a-In-Zn-O (cation ratio In:Zn = 1:2), pristine structure / r2SCAN (remark: such values missed their lab check; a learned potential made the glass) / mean absolute ¹⁷O quadrupolar coupling constant C_Q averaged over 7 quenched samples: 2.54 MHz / mean absolute C_Q(¹⁷O), min. of 7 quenched samples: 2.22 MHz / largest site-averaged ¹⁷O C_Q magnitude among 7 quenched models: 2.73 MHz / 1σ dispersion of the mean absolute C_Q(¹⁷O) over 7 quenched samples: 0.17 MHz / mean magnitude of the ⁶⁷Zn nuclear quadrupole coupling constant C_Q, averaged over 7 quenched samples: 20.3 MHz / minimum mean magnitude of the ⁶⁷Zn nuclear quadrupole coupling constant C_Q over 7 quenched samples: 19.3 MHz
a-Ga-Zn-O (cation ratio Ga:Zn = 5:1), 102 O atoms, pristine structure from quench run 3 / HSE06 on r2SCAN geometries (remark: such values missed their lab check; a learned potential made the glass) / mean abs(C_Q) of O-17 over all sites: 5.05 MHz / mean absolute ¹⁷O quadrupolar coupling constant C_Q over the 3 sites coordinated by 2 metal atoms: 5.24 MHz / mean absolute ¹⁷O quadrupolar coupling constant C_Q over the 84 sites coordinated by 3 metal atoms: 5.37 MHz / mean absolute ¹⁷O quadrupolar coupling constant C_Q over the 15 sites coordinated by 4 metal atoms: 3.20 MHz